DFT results

| formula | symmetry | case | theory | remark | result |
|---|---|---|---|---|---|
| Y$_{2}$Sc$_{3}$N$_{5}$ | R-3m | -1.5% (0001) biaxial strain | PET-OMat-S (machine-learned potential) | - | atomic volume 12 Å^3/atom |
| sodium tantalum oxide | R-3 | - | PBE | - | m$_{e}$* 1.99 mₑ |
| HfTaV$_{2}$S$_{8}$ | P2/m | - | r2SCAN | doubtful: the cells may be in different spin or electronic states, so their differences needn't come from the stated change | net spin moment 0.2 Bohr magnetons per atom |
| Mg$_{3}$Sb$_{2}$P$_{4}$ | P-43m | +1.2% (001) biaxial strain | MACE-MPA-0 (machine-learned potential) | - | strain energy per atom 1.288 meV/atom; mean in-plane stress (negative in compression) 0.679 GPa |